{"formula": "Ti2MnNiSi2", "sg": "P21/m", "case": "(101) surface", "xc": "r2SCAN+rVV10", "vacuum work function [eV]": 4.2}
{"formula": "RuSb", "sg": "Pnma", "xc": "DFT-r2SCAN", "shear elastic modulus [GPa]": 60, "E-modulus [GPa]": 159}
{"formula": "Y2Pt3Si", "sg": "Pc", "case": "non-spin-polarized", "xc": "DFT-r2SCAN", "crystallographic density Dx [g cm⁻³]": 11.38, "crystal binding energy relative to isolated atoms [eV per atom]": 6.27, "DOS(EF) [per eV per atom]": 0.338}
{"formula": "TiNb3Te6", "sg": "P6322", "xc": "DFT-r2SCAN", "E_form [eV per atom]": -0.6}
{"formula": "CoRhBi2", "sg": "Pmm2", "xc": "r2SCAN+rVV10", "remark": "the magnetic order is undecided", "maximum on-site magnetic moment [μB]": 1.83, "magnetization [T]": 0.25, "abs(P(EF)) [%]": 27, "energy by which FM order is favored over the best competing order [meV per magnetic atom]": 2.1}
{"formula": "TaV5C3", "sg": "C2/m", "case": "(111) surface", "xc": "DFT-r2SCAN", "surface energy γ [J/m2]": 2.8}
{"formula": "Mn2Ir", "sg": "Cmcm", "xc": "DFT-r2SCAN", "E_form [eV per atom]": -0.4}
{"formula": "Mn4Fe3S7", "sg": "Pmmn", "xc": "DFT-r2SCAN", "computed direct gap Eg^dir [eV]": 0.55}
{"formula": "Fe2OsO6", "sg": "Pbcn", "xc": "r2SCAN+U", "shear elastic modulus [GPa]": 89, "E-modulus [GPa]": 232}
{"formula": "TiRuO4", "sg": "P4/mmm", "xc": "DFT-r2SCAN", "crystallographic density Dx [g cm⁻³]": 6.39, "energy above the convex hull of competing phases [meV per atom]": 253, "crystal binding energy relative to isolated atoms [eV per atom]": 5.73}
{"formula": "Bi2IrSe5", "sg": "C2/m", "xc": "r2SCAN+rVV10", "crystallographic density Dx [g cm⁻³]": 8.17, "energy above the convex hull of competing phases [meV per atom]": 88, "crystal binding energy relative to isolated atoms [eV per atom]": 3.62}
{"formula": "CoAlB4", "sg": "Cmmm", "xc": "DFT-r2SCAN", "bulk modulus [GPa]": 214}
{"formula": "NiSn2Te3", "sg": "Cm", "xc": "r2SCAN+rVV10", "net spin moment [μB/atom]": 0.0}
{"formula": "YMgScZrO6", "sg": "R3", "xc": "DFT-r2SCAN", "crystallographic density Dx [g cm⁻³]": 4.68, "energy above the convex hull of competing phases [meV per atom]": 65, "crystal binding energy relative to isolated atoms [eV per atom]": 6.86}
{"formula": "Li4Mg2CdNb2S9", "sg": "C2/m", "xc": "DFT-r2SCAN", "net spin moment [μB/atom]": 0.0}
{"formula": "In5Si2", "sg": "Cmcm", "xc": "DFT-r2SCAN", "E_form [eV per atom]": 0.0}
{"formula": "Ti7Mn8Sn5", "sg": "Cmcm", "xc": "DFT-r2SCAN", "net spin moment [μB/atom]": 0.1}
{"formula": "ThCr2Si2 (110)", "sg": "I4/mmm", "xc": "DFT-r2SCAN", "surface energy γ [J/m2]": 1.9}
{"formula": "Fe3O2F5", "sg": "Cc", "xc": "r2SCAN+U", "atomic volume [Å³ per atom]": 11}
{"formula": "KNaBaMgI6", "sg": "Cc", "xc": "DFT-r2SCAN", "E_form [eV per atom]": -1.6}
{"formula": "Mg2PdPt", "sg": "I4/mmm", "xc": "revTPSS", "net spin moment [μB/atom]": 0.0}
{"formula": "WBO4", "sg": "I41/amd", "xc": "DFT-r2SCAN", "maximum on-site magnetic moment [μB]": 0.43, "magnetization [T]": 0.00, "energy by which FM order is favored over the best competing order [meV per magnetic atom]": -84}
{"formula": "Sc2InN2", "sg": "R3m", "case": "non-spin-polarized", "xc": "DFT-r2SCAN", "atomic volume [Å³ per atom]": 15}
{"formula": "Mn9Ga5Al2", "sg": "P4/mmm", "xc": "DFT-r2SCAN", "maximum on-site magnetic moment [μB]": 3.85, "magnetization [T]": 0.00, "abs(P(EF)) [%]": 0.00, "energy by which FM order is favored over the best competing order [meV per magnetic atom]": -73}
{"formula": "Mg3SbP", "sg": "Ibca", "xc": "r2SCAN+rVV10", "atomic volume [Å³ per atom]": 25}
{"formula": "Ba3Zn2O5", "sg": "Ccce", "xc": "DFT-r2SCAN", "atomic volume [Å³ per atom]": 17}
{"formula": "Zn3Sb2As4", "sg": "P21/c", "xc": "DFT-r2SCAN", "net spin moment [μB/atom]": 0.0}
{"formula": "WC-type MoC", "xc": "DFT-r2SCAN", "net spin moment [μB/atom]": 0.0}
{"formula": "CuMgV2O6", "sg": "Pna21", "xc": "r2SCAN+U", "E_form [eV per atom]": -2.3}
{"formula": "GeTcO4", "sg": "P21/c", "xc": "DFT-r2SCAN", "maximum on-site magnetic moment [μB]": 1.63, "magnetization [T]": 0.00, "energy by which FM order is favored over the best competing order [meV per magnetic atom]": -135}
{"formula": "La6O8(O2)", "sg": "C2/m", "xc": "DFT-r2SCAN", "computed direct gap Eg^dir [eV]": 4.12}
{"formula": "CrBi3As", "sg": "C2/m", "xc": "r2SCAN+rVV10", "maximum on-site magnetic moment [μB]": 3.03, "magnetization [T]": 0.00, "abs(P(EF)) [%]": 6, "energy by which FM order is favored over the best competing order [meV per magnetic atom]": -120}